Within r²SCAN, PbY₆O₁₂ [P-1, triclinic] is found to have an electron effective mass m* of 1.90 m_0.

AgAsO₂ [C2, monoclinic] was studied in r²SCAN, where its electron effective mass m* equals 1.50 m_0.